First-principles data

Task: estimate the r²SCAN+U result for monoclinic calcium silver plutonium oxide (Ca₂AgPuO₆) [C2/m, no. 12].
Answer: Pu–O nearest-neighbor distance 1.95 Å, Ag–O nearest-neighbor distance 2.26 Å and Ca–O nearest-neighbor distance 2.29 Å

Q: What does r²SCAN+U give for monoclinic francium cobalt vanadium fluoride (FrCoVF₆) [C2/m, no. 12]?
A: The mean local plus induced spin moment per Co atom is 3 μB.

Task: estimate the r2SCAN meta-GGA result for La6CuAu5 [Immm].
Answer: occupation n_5d per La atom 2.2, centre of gravity of the occupied La 5d states with respect to the Fermi energy -2.30 eV, occupation n_4f per La atom 0.2, centre of gravity of the occupied La 4f states with respect to the Fermi energy -1.95 eV, occupation n_3d per Cu atom 9.7 and centre of gravity of the occupied Cu 3d states with respect to the Fermi energy -2.84 eV

Q: What does r2SCAN meta-GGA give for LaIr2SnSb [P4/nmm]?
A: The orbital-resolved DOS at E_F for La 5d (eV⁻¹ per La atom) is 0.54, the orbital-resolved DOS at E_F for La 4f (eV⁻¹ per La atom) is 0.070, the orbital-resolved DOS at E_F for Ir 5d (eV⁻¹ per Ir atom) is 0.33, the orbital-resolved DOS at E_F for Sn 5s (eV⁻¹ per Sn atom) is 0.021, the orbital-resolved DOS at E_F for Sn 5p (eV⁻¹ per Sn atom) is 0.27 and the orbital-resolved DOS at E_F for Sb 5s (eV⁻¹ per Sb atom) is 0.023.

Task: estimate the r²SCAN+rVV10 result for the 121Sb Mössbauer spectrum of monoclinic YSb₃S₆ [P2₁/m, no. 11].
Answer: mean IS (vs. InSb) -5.74 mm/s

Task: estimate the r²SCAN+U+rVV10 result for monoclinic In₂MnCl₂F₂ [C2/m, no. 12].
Answer: net spin moment 0.00 μB per atom

Task: estimate the r2SCAN meta-GGA result for tetragonal titanium niobium germanide (TiNbGe) [P4/nmm, no. 129].
Answer: closest Ti–Ti contact distance 2.59 Å, Ti–Ge nearest-neighbor distance 2.67 Å and Nb–Ge nearest-neighbor distance 2.70 Å

Q: What does r²SCAN+rVV10 give for tetragonal barium gold bismuth antimonide (BaAu₂BiSb) [P4/nmm, no. 129]?
A: The real relative permittivity (n² − k²) at 633 nm is 3.8 and the ε_2 at 633 nm is 18.

Task: estimate the r²SCAN+rVV10 result for monoclinic cesium sodium lithium iodide (Cs₂NaLi₂I₅) [C2/m, no. 12].
Answer: average Bader charge of Cs 0.82 e, average Bader charge of Na 0.87 e, average Bader charge of Li 0.89 e and average Bader charge of I -0.86 e

Q: What does r²SCAN with spin–orbit coupling give for monoclinic intermetallic Hf₄Mn₂In₅ [P2/m, no. 10]?
A: The magnetocrystalline anisotropy energy per unit volume is 0.11 MJ/m³, the magnetocrystalline anisotropy energy is 0.075 meV per magnetic atom, the μ₀H_a is 1.2 T, the dimensionless magnetic hardness (κ) is 1.59, the BH_max limit is 11 kJ/m³ and the total spin magnetisation (μ₀M_spin) is 0.23 T.

Task: estimate the r2SCAN meta-GGA result for monoclinic LiNa₂BO₃ [C2, no. 5].
Answer: B–O nearest-neighbor distance 1.37 Å, Li–O nearest-neighbor distance 1.86 Å and Na–O nearest-neighbor distance 2.21 Å

Task: estimate the r2SCAN meta-GGA result for rhombohedral intermetallic Sc₃Rh₄Bi [R3̄m, no. 166].
Answer: density of states at the Fermi level with spin-orbit coupling 0.42 per eV per atom

Task: estimate the r2SCAN meta-GGA result for tetragonal ytterbium cadmium germanide (Yb₂CdGe₂) [P4/mbm, no. 127].
Answer: B_0 62 GPa

Task: estimate the r2SCAN meta-GGA result for hexagonal intermetallic TbPt₂Sn [P6₃/mmc, no. 194].
Answer: absorption cross section per particle volume (C_abs/V) for a small sphere immersed in water, 400 to 700 nm 21 μm²/μm³ and absorption cross section per particle volume (C_abs/V) for a small sphere immersed in water, 700 to 1350 nm 6.1 μm²/μm³

Task: estimate the r2SCAN meta-GGA result for orthorhombic Cu₄Sc₂YGe₂Si₂ [Immm, no. 71].
Answer: color coordinate L* 76, a* value 0.00, CIELAB b* (+ yellow, − blue) 1 and CIE 1976 a,b chroma 1

Q: What does HSE06 hybrid DFT give for orthorhombic lanthanum actinium antimonide (La₂AcSb₃) [Immm, no. 71]?
A: The calculated E_g^SOC is 0.00 eV.